DFT results

compound & symmetry & system & theory & E$_{vac}$ − E$_{CBM}$ [eV] \\
\hline
AuCuCs$_{2}$Br$_{6}$ & I4/mmm & (100) slab, film 7.5 angstroms in thickness & HSE06 & 4.76 \\
Ag$_{2}$SrLi$_{2}$P$_{2}$ & R-3m & (10-11) slab, film 3.7 angstroms in thickness & r²SCAN & 2.87 \\
Al$_{2}$SrTe$_{4}$ & P4/nbm & (100) slab, film 12.3 angstroms in thickness & HSE06 & 3.51 \\
Bi$_{2}$CuCs$_{5}$ & R-3m & (11-20) slab, film 16.1 angstroms in thickness & r²SCAN+rVV10 & 1.83 \\
In$_{2}$AgPSe$_{2}$ & I-4m2 & (100) slab, film 4.2 angstroms in thickness & HSE06 & 3.90 \\
ZnSrAsF & - & (100) film, t ≈ 8 Å, outermost As atoms replaced with P & r²SCAN & 2.20 \\
AlInBaTe$_{4}$ & P4/nbm & (100) slab, film 12.8 angstroms in thickness & PBEsol & 4.22 \\
K$_{2}$SCl$_{4}$Br$_{2}$ & I4/m & (101) slab, film 17.0 angstroms in thickness & HSE06 & 3.97 \\